Computed values

Within r2SCAN + transition-state theory, interstitial H in amorphous In-Zn oxide (In:Zn = 1:2) (156-atom sample no. 4) (remark: a learned potential made the glass; the activation energy is too high, to judge by measurements) is found to have a defect diffusivity at 100 °C in charge state +1, as log10(D in cm²/s) of -16.6, a defect diffusivity at 200 °C in charge state +1, as log10(D in cm²/s) of -13.4, a defect diffusivity at 300 °C in charge state +1, as log10(D in cm²/s) of -11.3 and a defect diffusivity at 400 °C in charge state +1, as log10(D in cm²/s) of -9.9.

vacant O site in amorphous In–Ga–Zn oxide (In:Ga:Zn = 2:1:3) (162-atom supercell, sample 6) was studied in HSE06 + transition-state theory with r2SCAN prefactors (remark: a learned potential made the glass; not checked against measurements), where its defect diffusivity at 100 °C in charge state +2, as log10(D in cm²/s) equals -18.9, its defect diffusivity at 200 °C in charge state +2, as log10(D in cm²/s) equals -15.2, its defect diffusivity at 300 °C in charge state +2, as log10(D in cm²/s) equals -12.8 and its defect diffusivity at 400 °C in charge state +2, as log10(D in cm²/s) equals -11.1.

missing oxygen atom in amorphous In-Zn oxide with an In-to-Zn atomic ratio of 1:5 (150-atom supercell, sample 4) was studied in HSE06 (relaxed in HSE06) + transition-state theory with r2SCAN prefactors (remark: a learned potential made the glass; not checked against measurements; the highest saddle's energy is only estimated), where its defect diffusivity at 100 °C in charge state +2, as log10(D in cm²/s) equals -17.3, its defect diffusivity at 200 °C in charge state +2, as log10(D in cm²/s) equals -13.8, its defect diffusivity at 300 °C in charge state +2, as log10(D in cm²/s) equals -11.6 and its defect diffusivity at 400 °C in charge state +2, as log10(D in cm²/s) equals -10.0.

Within HSE06 + transition-state theory with r2SCAN prefactors, amorphous indium gallium zinc oxide (In:Ga:Zn = 4:2:3 in atomic ratio) with interstitial hydrogen (168-atom supercell, sample 4) (remark: a learned potential made the glass; the activation energy is too high, to judge by measurements) is found to have a defect diffusivity at 100 °C in charge state +1, as log10(D in cm²/s) of -22.5, a defect diffusivity at 200 °C in charge state +1, as log10(D in cm²/s) of -17.9, a defect diffusivity at 300 °C in charge state +1, as log10(D in cm²/s) of -14.8 and a defect diffusivity at 400 °C in charge state +1, as log10(D in cm²/s) of -12.7.

O-vacancy defect in low-density a-InGaZnO4 (5.53 g cm⁻³) (168-atom supercell, sample 7) was studied in r2SCAN + transition-state theory (remark: a learned potential made the glass; not checked against measurements), where its log10 of the effective defect diffusivity in cm²/s at 100 °C, Fermi level at the conduction band minimum, including trapping at charge 0 equals -23.1, its log10 of the effective defect diffusivity in cm²/s at 200 °C, Fermi level at the conduction band minimum, including trapping at charge 0 equals -18.5, its log10 of the effective defect diffusivity in cm²/s at 300 °C, Fermi level at the conduction band minimum, including trapping at charge 0 equals -15.5 and its log10 of the effective defect diffusivity in cm²/s at 400 °C, Fermi level at the conduction band minimum, including trapping at charge 0 equals -13.4.

amorphous indium gallium zinc oxide (In:Ga:Zn = 2:2:1 in atomic ratio) with interstitial hydrogen (average over samples) was studied in HSE06 (relaxed in HSE06) + transition-state theory with r2SCAN prefactors (remark: a learned potential made the glass; the activation energy is too high, to judge by measurements), where its defect diffusivity at 100 °C in charge state +1, as log10(D in cm²/s) equals -18.4, its defect diffusivity at 200 °C in charge state +1, as log10(D in cm²/s) equals -14.8, its defect diffusivity at 300 °C in charge state +1, as log10(D in cm²/s) equals -12.4 and its defect diffusivity at 400 °C in charge state +1, as log10(D in cm²/s) equals -10.8.

H at an interstitial site in amorphous In-Ga oxide (In:Ga = 2:1 at. ratio) (180-atom supercell, sample 8) was studied in r2SCAN + transition-state theory (remark: a learned potential made the glass; the activation energy is too high, to judge by measurements), where its defect diffusivity at 100 °C in charge state +1, as log10(D in cm²/s) equals -19.4, its defect diffusivity at 200 °C in charge state +1, as log10(D in cm²/s) equals -15.6, its defect diffusivity at 300 °C in charge state +1, as log10(D in cm²/s) equals -13.1 and its defect diffusivity at 400 °C in charge state +1, as log10(D in cm²/s) equals -11.4.

amorphous indium gallium zinc oxide (In:Ga:Zn = 1:3:6 in atomic ratio) with interstitial hydrogen (average over samples) was studied in HSE06 + transition-state theory with r2SCAN prefactors (remark: a learned potential made the glass; the activation energy is too high, to judge by measurements), where its log10 of the effective defect diffusivity in cm²/s at 100 °C, Fermi level at the conduction band minimum, including trapping at charge -1 equals -17.1, its log10 of the effective defect diffusivity in cm²/s at 200 °C, Fermi level at the conduction band minimum, including trapping at charge -1 equals -13.8, its log10 of the effective defect diffusivity in cm²/s at 300 °C, Fermi level at the conduction band minimum, including trapping at charge -1 equals -11.6 and its log10 of the effective defect diffusivity in cm²/s at 400 °C, Fermi level at the conduction band minimum, including trapping at charge -1 equals -10.1.